Q: What does DFT-PBEsol give for Re replacing In (Re_In) in InP (neutral) (remark: from a small supercell, whose images affect the defect strongly)?
A: The distance between Re and its 4 nearest P neighbours is 2.30 angstrom and the longitudinal force constant ΦL(Re–P) for the 4 P atoms nearest to Re is 11.2 eV/Å².